Compound	Space group	Method	Remark	Mean electron effective mass [electron masses]
Cs3VO2S2	Imm2	PBEsol+U	doubtful	1.79
SbGa3Se4Te2	Cm	r2SCAN	-	0.58
CaPbSn2Te4	P2/m	HSE06	doubtful	0.13
Sr2AuO2Br	R-3m	SG4	-	0.62
Ca2GeSe3	P-3m1	HSE06	-	0.26
LiYSTe	P3m1	PBEsol	-	0.80
CsBaIrH6	F-43m	r2SCAN	-	1.11
CsRbH2S2	Pm	HSE06	-	0.39
CdSnS3	R-3	r2SCAN+D3(BJ)	-	0.11
Hg3Zn3Se4Te2	Cm	r2SCAN	-	0.04
CaZrHf2O7	C2	SOGGA	-	0.50
BaSr8As6	R-3	PBEsol	-	0.42
Mg4STe3	P3m1	HSE06	-	0.25
Cs2OsZnC6N6	Fm-3m	LDA	-	0.53
Ga2Hf2O7	C2/m	HSE06	-	0.43
Sn3S5Se	Cm	HSE06+D3(BJ)	doubtful	0.36